Calculated properties

Crystal	Space group	Case	Functional	Formation energy [eV per atom]	experimental value
UCoAl4	P-62m	-	r2SCAN	-0.35	-
Zr₂PdSb₃	P-4m2, No. 115	-	r2SCAN	-0.67	-
fcc Cd	-	NM calculation	r2SCAN	0.03	Cd (α): formation enthalpy -0.14 kcal/mol, or -0.00607 eV/atom (298 K, relative to gamma Cd)
Tb₂PdO₄	Cmce, No. 64	-	r2SCAN	-2.94	-
SrNH	Pnma	-	r2SCAN	-0.82	-
BaIrAs₂	Cmcm, No. 63	-	r2SCAN+rVV10	-0.85	-
Ti₃Se₃S	P6₃/m, No. 176	-	r2SCAN	-1.47	-
LiGd5	Pmma	-	r2SCAN	0.08	-